Simulation summary

* pristine β-Si3N4(0001), surface Si atom (bonded to H and 3 N; 0.3 Å below the adsorbate-free surface's top heavy atom) beside reacted SiH3(NiPr2) (split into C6H14NSi (on N and Si), H (on Si) and 2 × H (on N)), adsorbed at a surface density of 0.67 × 10¹⁴ per cm²: r²SCAN+rVV10 (remark: the surface is metastable, as it has a lower form; other products may be lower) bond length Si-H 1.45 Å, shortest bond length Si-N 1.70 Å, longest bond length Si-N 1.78 Å
* bare Si(111), with adatoms and rest atoms (2×2), surface Si atom (bonded to H and 3 Si; 1.3 Å below the adsorbate-free surface's top heavy atom) beside reacted acetylacetone (enol) (split into C5H7O2 (on Si) and H (on Si)), coverage 0.65 per nm²: r²SCAN+rVV10 (remark: the real surface's full reconstruction is left out; other products may be lower) bond length Si-H 1.49 Å, shortest bond length Si-Si 2.36 Å, longest bond length Si-Si 2.41 Å